PET-OMat-S (machine-learned potential) gives IrPtSi2 (space group Pmn21) an arithmetic mean of the Voigt and Reuss shear moduli of 95.95 GPa and an isotropic Young's modulus in the Voigt–Reuss–Hill (VRH) scheme of 248.6 GPa.
PET-OMAD-S (machine-learned potential) gives B2 AuMg (space group Pm-3m, no. 221) an arithmetic mean of the Voigt and Reuss shear moduli of 31.75 GPa, an isotropic Young's modulus in the Voigt–Reuss–Hill (VRH) scheme of 84.76 GPa, a stiffness matrix element C11 of 104.0 GPa, a stiffness matrix element C12 of 76.36 GPa, a stiffness matrix element C44 of 54.80 GPa and a polycrystalline Poisson's ratio ν (Hill average) of 0.335.
MACE-MPA-0 (machine-learned potential) predicts that ordered Sn0.75Ge0.25O2 (space group Cmmm, no. 65) has an arithmetic mean of the Voigt and Reuss shear moduli of 93.80 GPa, an isotropic Young's modulus in the Voigt–Reuss–Hill (VRH) scheme of 240.1 GPa, a polycrystalline Poisson's ratio ν (Hill average) of 0.280, a longitudinal wave velocity of the polycrystalline aggregate of 6.856 km s⁻¹, a transverse elastic wave velocity in the polycrystal of 3.792 km s⁻¹ and a Debye characteristic temperature from elastic data of 552.3 K.
EAM (force field) predicts that intermetallic CoCu (space group P-6m2, no. 187) has an arithmetic mean of the Voigt and Reuss shear moduli of 60.96 GPa, an isotropic Young's modulus in the Voigt–Reuss–Hill (VRH) scheme of 159.8 GPa, a stiffness matrix element C11 of 236.1 GPa, a stiffness matrix element C12 of 120.5 GPa, a stiffness matrix element C13 of 71.90 GPa and a stiffness matrix element C33 of 267.8 GPa.
MACE-MPA-0 (machine-learned potential) gives Li2ScYS4 (space group C2/m) an arithmetic mean of the Voigt and Reuss shear moduli of 29.40 GPa, an isotropic Young's modulus in the Voigt–Reuss–Hill (VRH) scheme of 73.10 GPa, a polycrystalline Poisson's ratio ν (Hill average) of 0.243, a longitudinal wave velocity of the polycrystalline aggregate of 5.398 km s⁻¹, a transverse elastic wave velocity in the polycrystal of 3.145 km s⁻¹ and a Debye characteristic temperature from elastic data of 387.4 K.
PET-OMat-S (machine-learned potential) gives CsY2CAs (space group P4mm, no. 99) an arithmetic mean of the Voigt and Reuss shear moduli of 13.87 GPa, an isotropic Young's modulus in the Voigt–Reuss–Hill (VRH) scheme of 35.28 GPa, a stiffness matrix element C11 of 69.08 GPa, a stiffness matrix element C12 of 37.02 GPa, a stiffness matrix element C13 of 4.82 GPa and a stiffness matrix element C33 of 32.20 GPa.
Stillinger-Weber (force field) predicts that ordered CdSe0.2Te0.8 (space group Imm2, no. 44) has an arithmetic mean of the Voigt and Reuss shear moduli of 21.51 GPa, an isotropic Young's modulus in the Voigt–Reuss–Hill (VRH) scheme of 55.57 GPa, a polycrystalline Poisson's ratio ν (Hill average) of 0.292, a longitudinal wave velocity of the polycrystalline aggregate of 3.533 km s⁻¹, a transverse elastic wave velocity in the polycrystal of 1.916 km s⁻¹ and a Debye characteristic temperature from elastic data of 199.2 K.
PET-OMat-S (machine-learned potential) predicts that ordered Cd0.5Zn0.5O (space group R3m, no. 160) has an arithmetic mean of the Voigt and Reuss shear moduli of 28.19 GPa, an isotropic Young's modulus in the Voigt–Reuss–Hill (VRH) scheme of 77.45 GPa, a stiffness matrix element C11 of 140.8 GPa, a stiffness matrix element C12 of 74.90 GPa, a stiffness matrix element C13 of 76.73 GPa and a stiffness matrix element C33 of 193.8 GPa.
PBEsol+D3 predicts that zinc-blende GeC (space group F-43m, no. 216) has an arithmetic mean of the Voigt and Reuss shear moduli of 152.4 GPa, an isotropic Young's modulus in the Voigt–Reuss–Hill (VRH) scheme of 362.7 GPa, a stiffness matrix element C11 of 336.5 GPa, a stiffness matrix element C12 of 123.8 GPa and a stiffness matrix element C44 of 194.1 GPa.
SevenNet-0 (machine-learned potential) predicts that Zr6AgGa2 (space group P-62m) has an arithmetic mean of the Voigt and Reuss shear moduli of 11.13 GPa, an isotropic Young's modulus in the Voigt–Reuss–Hill (VRH) scheme of 32.21 GPa, a stiffness matrix element C11 of 113.5 GPa, a stiffness matrix element C12 of 95.84 GPa, a stiffness matrix element C13 of 96.46 GPa and a stiffness matrix element C33 of 104.2 GPa.
PET-OMAD-S (machine-learned potential) gives Mg2HgSe2S (space group Cmc21) an arithmetic mean of the Voigt and Reuss shear moduli of 12.76 GPa, an isotropic Young's modulus in the Voigt–Reuss–Hill (VRH) scheme of 35.26 GPa, a polycrystalline Poisson's ratio ν (Hill average) of 0.381, a longitudinal wave velocity of the polycrystalline aggregate of 3.752 km s⁻¹, a transverse elastic wave velocity in the polycrystal of 1.644 km s⁻¹ and a Debye characteristic temperature from elastic data of 187.2 K.
rigid-ion Morse (force field) predicts that Ca2TiSnO6 (calcium titanium tin oxide) (space group Pmm2, no. 25) (remark: doubtful) has an arithmetic mean of the Voigt and Reuss shear moduli of 99.31 GPa, an isotropic Young's modulus in the Voigt–Reuss–Hill (VRH) scheme of 248.6 GPa, a polycrystalline Poisson's ratio ν (Hill average) of 0.251, a longitudinal wave velocity of the polycrystalline aggregate of 8.003 km s⁻¹, a transverse elastic wave velocity in the polycrystal of 4.612 km s⁻¹ and a Debye characteristic temperature from elastic data of 662.5 K.
PET-OMat-S (machine-learned potential) gives PtCrO2 (space group C2/m) (remark: doubtful) an arithmetic mean of the Voigt and Reuss shear moduli of 83.66 GPa, an isotropic Young's modulus in the Voigt–Reuss–Hill (VRH) scheme of 217.7 GPa, a highest Γ-point phonon frequency of the simulation cell of 699.2 1/cm, a polycrystalline Poisson's ratio ν (Hill average) of 0.301, a longitudinal wave velocity of the polycrystalline aggregate of 5.458 km s⁻¹ and a transverse elastic wave velocity in the polycrystal of 2.912 km s⁻¹.
EAM (force field) gives intermetallic Ti3Ni5 (space group Im-3m, no. 229) an arithmetic mean of the Voigt and Reuss shear moduli of 36.99 GPa, an isotropic Young's modulus in the Voigt–Reuss–Hill (VRH) scheme of 101.2 GPa, a stiffness matrix element C11 of 135.4 GPa, a stiffness matrix element C12 of 123.4 GPa, a stiffness matrix element C44 of 96.34 GPa and a polycrystalline Poisson's ratio ν (Hill average) of 0.368.
PBE+D3(BJ) gives ZrSSe (space group P3m1, no. 156) an arithmetic mean of the Voigt and Reuss shear moduli of 25.69 GPa, an isotropic Young's modulus in the Voigt–Reuss–Hill (VRH) scheme of 62.50 GPa, a stiffness matrix element C11 of 117.2 GPa, a stiffness matrix element C12 of 21.76 GPa, a stiffness matrix element C13 of 10.29 GPa and a stiffness matrix element C33 of 46.69 GPa.
MACE-MPA-0 (machine-learned potential) predicts that Hf5ZrC2N4 (space group P-3m1, no. 164) has an arithmetic mean of the Voigt and Reuss shear moduli of 158.5 GPa, an isotropic Young's modulus in the Voigt–Reuss–Hill (VRH) scheme of 398.4 GPa, a stiffness matrix element C11 of 483.1 GPa, a stiffness matrix element C12 of 166.1 GPa, a stiffness matrix element C13 of 175.0 GPa and a stiffness matrix element C33 of 460.7 GPa.